| Formula | Space group | Case | Theory | Remark | Result |
|---|---|---|---|---|---|
| MgZnTe2 | P-4m2 | Tb-for-Zn substitution (Tb_Zn) | r2SCAN+rVV10 with HSE06 band edges | further charges may be stable; 4f levels left out | transition level above valence band (+1/0) 2.32 eV; transition level below conduction band (+1/0) 0.23 eV |
| Ta3SBr7 | Cm | Te-for-Br substitution (Te_Br), 2a position with (x, y, z) = (0.44, 0, 0.27) | r2SCAN+rVV10 with HSE06 band edges | - | transition level above valence band (+1/0) 0.04 eV; transition level below conduction band (+1/0) 1.55 eV; transition level above valence band (0/-1) 0.93 eV; transition level below conduction band (0/-1) 0.65 eV |
| CsTeSe3 | P21/c | Br-for-Se substitution (Br_Se), crystallographic site 4e, x/a = 0.35, y/b = 0.01, z/c = 0.71 | r2SCAN+rVV10 with HSE06 band edges | further charges may be stable | transition level above valence band (+1/-1) 0.35 eV; transition level below conduction band (+1/-1) 0.95 eV |
| CdSiAsP | Cc | missing As atom (v_As) | r2SCAN with HSE06 band edges | - | transition level above valence band (+3/+2) 0.04 eV; transition level below conduction band (+3/+2) 1.78 eV; transition level above valence band (+2/+1) 0.10 eV; transition level below conduction band (+2/+1) 1.71 eV; transition level above valence band (+1/0) 0.63 eV; transition level below conduction band (+1/0) 1.19 eV |
| δ-SrSiO3 | - | missing O atom (v_O), Wyckoff 2i, at 0.43 0.37 0.4 in direct coordinates | r2SCAN with HSE06 band edges | further charges may be stable | transition level above valence band (+2/0) 2.98 eV; transition level below conduction band (+2/0) 3.21 eV |
| BaGa2Ge2O8 | P21/c | native O interstitial (O_i) | r2SCAN with HSE06 band edges | - | transition level above valence band (+2/+1) 0.61 eV; transition level below conduction band (+2/+1) 4.71 eV; transition level above valence band (+1/0) 1.25 eV; transition level below conduction band (+1/0) 4.07 eV; transition level above valence band (0/-1) 2.94 eV; transition level below conduction band (0/-1) 2.38 eV |
| Rb2CuTaSe4 | Fddd | missing Cu atom (v_Cu) | HSE06 | further charges may be stable | transition level above valence band (+1/-1) 0.43 eV; transition level below conduction band (+1/-1) 2.47 eV |
| HfZrO4 | Pc | Mg–Al complex (Mg_Hf–Al_Hf), ordered alloy | r2SCAN | the host may rearrange around Al_Hf–Mg_Hf(+1); a lower state of Al_Hf–Mg_Hf(+1) may be missing; the host may rearrange around Al_Hf–Mg_Hf(0) | transition level above valence band (+1/0) -0.31 eV |
| BiGa2S4 | P4/nnc | Cl on S's site | HSE06 | - | transition level above valence band (+1/-1) 2.31 eV; transition level below conduction band (+1/-1) 0.99 eV |
| wurtzite AlN | P63mc | Zr–Si complex (Zr_Al–Si_Al) | HSE06 | - | transition level above valence band (+2/+1) 3.90 eV; transition level below conduction band (+2/+1) 1.70 eV; transition level above valence band (+1/0) 4.72 eV; transition level below conduction band (+1/0) 0.88 eV |
| MgScGaO4 | Imma | missing O atom (v_O), 8h site at (0, 0.01, 0.25) | DD-RSH-CAM | further charges may be stable | transition level above valence band (+2/+1) 4.19 eV; transition level below conduction band (+2/+1) 2.23 eV; transition level above valence band (+1/0) 4.22 eV; transition level below conduction band (+1/0) 2.21 eV |
| InGaZnO4 | P2/m | vacancy–Li complex (v_In–Li_Zn), ordered alloy | r2SCAN | Li_Zn–v_In(0) can rearrange into a lower defect; the host may rearrange around Li_Zn–v_In(0); the host may rearrange around Li_Zn–v_In(-1); Li_Zn–v_In can rearrange into a lower defect | transition level above valence band (0/-1) 0.23 eV |